Calculated properties

Task: estimate the PBE result for Fe3Co (space group P4/mmm) (biaxially strained by +1.5% in the (001) plane).
Answer: magnetic moment 2.32 μB per atom
Experiment gives unstrained Fe3Co (phase not stated) a saturation moment per atom of 2.5 μB (approximate peak value of Fe-Co alloys near this composition).

Task: estimate the rev-vdW-DF2 result for NiMnCl2I2 (space group Cm) (uniaxial ε_[001] = +2.4%, ε_⊥ = 0).
Answer: mean distance to the nearest neighbour 2.580 Å, shortest distance from Mn to its first shell of neighbours 2.528 Å and longest distance from Mn to its first shell of neighbours 2.535 Å

Task: estimate the PBE result for HfSiO4 (space group P-3m1).
Answer: lattice constant a 5.584 Å, lattice constant c 10.25 Å, density 3.248 g/cm³ and mean distance to the nearest neighbour 1.759 Å
Experiment gives HfSiO4 (tetragonal, I41/amd) a density of 7 g/cm³ (298 K).

Task: estimate the PET-MAD-S 1.6 (machine-learned potential) result for Li2Pt5Zn5 (space group Cmm2).
Answer: bulk modulus 107 GPa